Computed values

[r2SCAN meta-GGA] B2 Nb4 Sb1 Sn1 [P6̄m2]: ρ = 7.975 g/cm3, average nearest-neighbour interatomic distance = 2.436 Å, unit-cell parameter a = 3.378 Å, lattice constant c = 13.35 Å, average distance from the Sb site to its 6 nearest neighbors = 2.856 Å
[r2SCAN meta-GGA] Ag1 Mg1 Na1 S4 Sn1 [I4̄]: ρ = 3.364 g/cm3, average nearest-neighbour interatomic distance = 2.475 Å, unit-cell parameter a = 5.620 Å, lattice constant c = 12.57 Å, average distance from the Mg site to its 4 nearest neighbors = 2.469 Å
[r2SCAN meta-GGA] ordered ZnAl₀.₅Ga₀.₅PO [Pc]: ρ = 4.282 g/cm3, average nearest-neighbour interatomic distance = 2.028 Å, unit-cell parameter a = 5.855 Å, b-axis length = 6.992 Å, lattice constant c = 6.089 Å, cell angle beta (conventional cell) = 90.02 degrees
[r2SCAN+rVV10] Hf1 Te2 [P6₃mc]: ρ = 7.660 g/cm3, average nearest-neighbour interatomic distance = 2.882 Å, unit-cell parameter a = 3.973 Å, lattice constant c = 13.76 Å, average distance from the Hf site to its 6 nearest neighbors = 2.883 Å
[HSE06 hybrid DFT] cubic perovskite NaTaO₃: ρ = 6.839 g/cm3, average nearest-neighbour interatomic distance = 2.133 Å, unit-cell parameter a = 3.940 Å, average distance from the Na site to its 12 nearest neighbors = 2.786 Å; vs measured: a = 3.888 Å (cubic perovskite type); NaTaO3 (Pnma): density = 7.127 g/cm³ (single crystal)
[r2SCAN meta-GGA] Al1 Mn1 Pb1 [Pnma]: ρ = 7.712 g/cm3, average nearest-neighbour interatomic distance = 2.719 Å, unit-cell parameter a = 6.940 Å, b-axis length = 3.075 Å, lattice constant c = 11.67 Å, average distance from the Pb site to its 14 nearest neighbors = 3.360 Å
[r2SCAN meta-GGA] ZnTaNO2 [I4/mcm]: ρ = 8.542 g/cm3, average nearest-neighbour interatomic distance = 2.068 Å, unit-cell parameter a = 5.312 Å, lattice constant c = 8.056 Å, mean interatomic distance between zinc and its 8 nearest neighbouring atoms = 2.505 Å
[r2SCAN meta-GGA] Ba1 Br2 Mg1 O2 Pb1 [Cm]: ρ = 5.684 g/cm3, average nearest-neighbour interatomic distance = 2.345 Å, b-axis length = 3.998 Å, lattice constant c = 7.848 Å, cell angle beta (conventional cell) = 121.3 degrees
[r2SCAN meta-GGA] As3 Ga1 In3 N1 [P3m1]: ρ = 5.749 g/cm3, average nearest-neighbour interatomic distance = 2.400 Å, unit-cell parameter a = 4.037 Å, lattice constant c = 13.37 Å, average distance from the N site to its 4 nearest neighbors = 2.332 Å
[r2SCAN meta-GGA] Ag1 Pt1 Sb2 Yb2 [P4̄m2]: ρ = 10.05 g/cm3, average nearest-neighbour interatomic distance = 2.862 Å, mean interatomic distance between platinum and its 8 nearest neighbouring atoms = 2.852 Å, mean interatomic distance between silver and its 8 nearest neighbouring atoms = 2.913 Å
[r2SCAN meta-GGA] CSi4 [Imm2]: ρ = 2.651 g/cm3, average nearest-neighbour interatomic distance = 2.051 Å, unit-cell parameter a = 3.501 Å, b-axis length = 17.64 Å, lattice constant c = 5.045 Å, average distance from the C site to its 4 nearest neighbors = 1.972 Å
[r2SCAN meta-GGA] In1 Na2 Sb1 Te4 [P2/m]: ρ = 5.301 g/cm3, average nearest-neighbour interatomic distance = 3.081 Å, unit-cell parameter a = 7.504 Å, b-axis length = 4.358 Å, lattice constant c = 7.999 Å, cell angle beta (conventional cell) = 108.3 degrees
[r2SCAN meta-GGA] Au1 Nb1 Ti2 [P4/mmm]: ρ = 9.422 g/cm3, average nearest-neighbour interatomic distance = 2.792 Å, unit-cell parameter a = 3.270 Å, lattice constant c = 6.356 Å, average distance from the Ti site to its 14 nearest neighbors = 2.992 Å
[HSE06 hybrid DFT] SrSnS3 [C2/m]: ρ = 4.065 g/cm3, average nearest-neighbour interatomic distance = 2.583 Å, unit-cell parameter a = 11.37 Å, b-axis length = 6.858 Å, lattice constant c = 6.526 Å, cell angle beta (conventional cell) = 103.8 degrees
[r2SCAN meta-GGA] Ag1 In3 La1 [I4mm]: ρ = 7.668 g/cm3, average nearest-neighbour interatomic distance = 2.859 Å, unit-cell parameter a = 4.587 Å, lattice constant c = 12.17 Å, average distance from the Ag site to its 5 nearest neighbors = 2.749 Å
[r2SCAN+D3(BJ)] S4 Sn1 V1 [R3m]: ρ = 4.129 g/cm3, average nearest-neighbour interatomic distance = 2.487 Å, unit-cell parameter a = 3.407 Å, lattice constant c = 35.76 Å, average distance from the V site to its 6 nearest neighbors = 2.427 Å